Simulation summary

alpha-quartz silicon(IV) oxide, substitutional Os impurity at the Si site, charge -1, spin 3/2, about C2 symmetry, nucleus: O with 1 Si at 1.60 Å and 1 Os at 1.93 Å, 1.93 Å from the atom with the most spin, mean of 2 alike / r2SCAN on HSE06 geometries (remark: in a test radical the isotropic part was over 25% off the all-electron value) / isotropic hyperfine parameter a for ¹⁷O -6.49 MHz / ¹⁷O dipolar hyperfine coupling T (A∥ = a_iso + 2T) 4.91 MHz
hydroxylated MgO(111) at a bridging-OH coverage of 13.1 per nm², band of the bend of OH bonded to Hf and three Mg (one mode per cell) at the reacting site after the step O-H* + Hf(NMe2)4 → O-Hf(NMe2)3* + HNMe2, 0.9 nm² cell / rev-vdW-DF2 (remark: not checked against measurements; the product may have lower forms) / integrated IR absorption intensity per cell, polarised along the surface normal 42 km/mol
2H-molybdenum(IV) telluride (P63/mmc, no. 194), substitutional La impurity at the Mo site / r2SCAN+rVV10 / net atomic charge of La from Bader analysis, defect charge state -2 1.36 e / net atomic charge of La from Bader analysis, defect charge state -3 1.34 e
first transition state in the aqueous oxidation of the Ge-Si bond of Ge(OH)2-Si on an edge of a ten-atom cage cut from silicon and capped with H, as on a (100) face, with Si elsewhere (a cluster model of SiGe) by HO2⁻, 3 further explicit waters, etchant at 1 mol/L, multistep oxidation; at this point: Si-O forms / B3LYP-D4/C-PCM / Ge–Si distance to the leaving group 2.414 Å / imag. freq. (abs. value) 79 cm⁻¹
aluminium nitride (AlN) (F-43m, no. 216), Sb substituting for Al at an intrinsic stacking fault (ISF) on (111), charge 0, relative to its site in the bulk / PBEsol on rescaled r2SCAN geometries (VASP) (remark: not checked against measurements) / site energy at 0.3 Å from the fault center toward the cation face (hexagonal stacking) 0.358 eV / relative energy of the site in a hexagonally stacked layer 2.2 Å from the fault centre towards the anion-terminated face 0.166 eV / site energy at 4.7 Å from the fault center toward the anion face (cubic stacking) 0.022 eV
bare Mo(110), surface Mo atom (bonded to 10 Mo, and to Al of the adsorbate; level with the adsorbate-free surface's top heavy atom; one of 2 alike) beside reacted AlMeCl2 (split into CH3Al (on Mo) and 2 × Cl (on Mo)), coverage 0.89 per nm² / PBEsol ΔSCF on r2SCAN+rVV10 geometries (remark: its lab check passed, but had no case like this; other products may be lower) / Mo 3d5/2 BE (vs. EF, one-point calibration to experiment) 227.55 eV / binding energy offset of the molybdenum 3d5/2 photoemission peak from the substrate's own peak -0.35 eV
non-crystalline In-Ga oxide of metal composition In:Ga = 2:1, O atom (bonded to 3 In at 2.10 to 2.19 Å), defect-free, quenched sample 4 / LAK on r2SCAN geometries (remark: such values missed their lab check; a learned potential made the glass) / NQCC C_Q for ¹⁷O 4.18 MHz
alpha-aluminium oxide, pair made of a substitutional Y impurity at the Al site and a substitutional C impurity at the O site, charge +3, C1 symmetry, local vibrational mode: the highest of 2, mainly a stretch of O-C / r2SCAN meta-GGA (remark: its lab check passed, but had no case like this) / harmonic frequency ω 1116 cm⁻¹ / harmonic frequency with ¹³C substituted for ¹²C at the defect C atom 1086 cm⁻¹ / ¹⁸O-labelled mode wavenumber in the harmonic approximation (label replacing one ¹⁶O at 1.41 Å from the C of the defect) 1101 cm⁻¹
O vacancy with 2 N in place of 2 O beside it near the interface of amorphous Al2O3 on monolayer MoS2, 1.5 Å into the amorphous Al2O3 from interface 1 / TASK (remark: one site in one model; a metastable level in HSE06; includes a wider rearrangement of the stack; its depth differs with its charge; the same calculation in HSE06 missed its lab check) / thermodynamic charge transition level ε(+3/+2) relative to the valence band maximum of monolayer MoS2 0.42 eV
layered hexagonal (held flat) ZnO with Cd on 8.33% of the cation sites, clamped to the wurtzite phase's (0001) plane at -2% biaxial strain, one quasi-random Zn44Cd4O48 cell / HSE06 on r2SCAN+rVV10 geometries (remark: this method missed its lab check) / calculated energy gap (counting any defect levels) 2.3 eV
gallium monophosphide (GaP), pair made of a substitutional Si impurity at the Ga site and a substitutional Mg impurity at the Ga site, charge 0, Cs symmetry, local vibrational mode: the highest of 4 found about its light atoms, mainly a stretch of P-Si / r2SCAN meta-GGA / kinetic energy distribution (KED) fraction for the Si atom in the defect 0.57 / fraction of the mode's kinetic energy on a P atom 2.24 Å from the defect's Si atom 0.30 / fraction of the mode's kinetic energy on a P atom 2.28 Å from the defect's Si atom 0.07 / angle between ⟨111⟩ and the displacement of the defect Si atom 11 degrees
elemental silicon (Si), pair made of Se on a lattice site and S on a lattice site, net spin 0 μB at charge +2 and 1 μB at charge +1 / HISS (remark: such barriers missed their lab check, and real ones can be far lower) / ΔEb for e⁻ capture (Marcus), initial charge state +2 1.36 eV
gaseous LaCl2(NiPr2), name: dichloro(diisopropylamido)lanthanum / ωB97M-V//ωB97X-D3(BJ) / energy change on structural relaxation of the cation after vertical ionization -0.60 eV / ΔE for anion relaxation from the neutral equilibrium structure -0.41 eV
diffusion of the interstitial N along the coincidence interface of tetragonal MoSi2(110) with Si-terminated 3C-SiC(111), matched at 4:9 surface cells, rotated by 0.1°, SiC strained by -2% and -2.3% / RPBE (remark: the same calculation in r2SCAN missed its lab check; an idealized interface) / ΔE_seg (reference: same defect in bulk MoSi2, negative = segregation favored) -4.20 eV
ferroelectric lithium metatantalate (R3c, no. 161), substitutional Pd impurity at the Ta site / r2SCAN meta-GGA / shortest Pd–O separation, defect charge -4 2.16 Å / Pd displacement from the ideal lattice site, charge state -4 0.10 Å / shortest Pd–O separation, defect charge -5 2.19 Å / Pd displacement from the ideal lattice site, charge state -5 0.07 Å
Hf0.5Zr0.5O2/SiO2 on Si(001), Si atom (bonded to 3 O at 1.62 to 1.63 Å and 1 Si at 2.35 Å; 2.1 Å from the defect's centre; 0.8 Å into the amorphous SiO2 from the SiO2/Hf0.5Zr0.5O2 interface nearest the channel's lower face) at an O vacancy (charge 0; 0.8 Å into the amorphous SiO2 from the SiO2/Hf0.5Zr0.5O2 interface nearest the channel's lower face) in a stack / PBEsol ΔSCF on HSE06 geometries (remark: atoms' shifts narrowly missed their lab check; one small model of the interface; atoms move off their sites; the frozen core made Si's shifts 12% too large in test molecules; includes this model's interface dipole) / Si 2p core-level shift relative to the mean binding energy inside defect-free Si 2.28 eV / initial-state (IS) core-level shift ΔEIS of Si 2p, with the mean binding energy inside the defect-free silicon taken as zero 0.67 eV / ΔBE(Si 2p), final-state term, w.r.t. mean line inside defect-free Si 1.61 eV